Calculated properties

[r²SCAN+SOC] W2B (ditungsten boride) (I4/mcm), Ge dopant on a W site (Ge_W), 1 of 16 replaced: electronic DOS in a window of about ±0.4 eV centered on the Fermi energy = 0.453 states/eV per atom
[HSE06 hybrid DFT] AuSn5Sb4 (I4/mmm): calculated band-gap energy = 0.00 eV
[HSE06 hybrid DFT] Zn7Al (I4/mmm), (100)-oriented surface, d_slab = 7.7 Å: E_vac − E_F = 4.35 eV
[HISS] ordered Cd0.2Hg0.4Zn0.4Se (Imm2), (010)-oriented surface, d_slab = 4.2 Å: conduction band minimum below the vacuum level = 3.65 eV
[HSE06 hybrid DFT] ScTiCu4Al2 (I41/amd) (remark: doubtful: it includes the strain energy of another functional's geometry): enthalpy of formation = -0.38 eV atom⁻¹
[DFT (PBEsol)] Ru2IrCuAl2 (P4/mmm), Mo dopant on a Ru site (Mo_Ru), 1 of 8 replaced (remark: doubtful): energy of substitution = 0.32 eV
[HISS] MnGa2O4 (manganese gallate) (C2/m), (010)-oriented surface, d_slab = 6.0 Å (remark: not the ground state): conduction band minimum below the vacuum level = 2.98 eV
[LC-ωPBE] ordered CdS0.5Se0.5 (R3m), neutral O at an interstitial site (O_i), 48 atoms per supercell: calculated maximum bandgap in the neighbourhood of the Fermi energy = 6.168 eV, calculated energy gap between occupied and unoccupied states = 6.168 eV